Computed values

Na2PPd6 (Fm-3m, No. 225) by r²SCAN → shear elastic modulus 28 GPa, elastic modulus (E) 78 GPa
Hf3Si (P42/n, No. 86) by r²SCAN → shear elastic modulus 73 GPa, elastic modulus (E) 186 GPa
C8TaTi7 (Fm-3m, No. 225) by r²SCAN → shear elastic modulus 208 GPa, elastic modulus (E) 498 GPa
Nd2Pt8Si (Amm2) by r²SCAN → shear elastic modulus 65 GPa, elastic modulus (E) 175 GPa
VSbO4 (I41md) by r²SCAN → shear elastic modulus 111 GPa, elastic modulus (E) 284 GPa
KSbP2S6 (P21) by r²SCAN → shear elastic modulus 9 GPa, elastic modulus (E) 22 GPa
Co3Ga4Mn (Cm, No. 8) by r²SCAN → shear elastic modulus 51 GPa, elastic modulus (E) 135 GPa
AgAlS4Sn (Imma, No. 74) by r2SCAN+rVV10 → shear elastic modulus 30 GPa, elastic modulus (E) 80 GPa
CaMnGe (P4/nmm) by r²SCAN → shear elastic modulus 44 GPa, elastic modulus (E) 105 GPa
Al2BaZn3 (Cmcm, No. 63) by r2SCAN+rVV10 → shear elastic modulus 30 GPa, elastic modulus (E) 77 GPa
CrGa2 (P4/mmm, No. 123) by r²SCAN → shear elastic modulus 53 GPa, elastic modulus (E) 128 GPa
Zr5Ge4 (P41212) by r²SCAN → shear elastic modulus 78 GPa, elastic modulus (E) 195 GPa
Ag3GaMg (P21/c, No. 14) by r²SCAN → shear elastic modulus 24 GPa, elastic modulus (E) 66 GPa
MnNa2O3 (C2/m, No. 12) by r2SCAN+rVV10 → shear elastic modulus 80 GPa, elastic modulus (E) 197 GPa
ordered CdSe0.25S0.75 (Pmn21, No. 31) by r2SCAN+rVV10 → shear elastic modulus 15 GPa, elastic modulus (E) 42 GPa
Ca7N6Si (Pbcn, No. 60) by r²SCAN → shear elastic modulus 59 GPa, elastic modulus (E) 145 GPa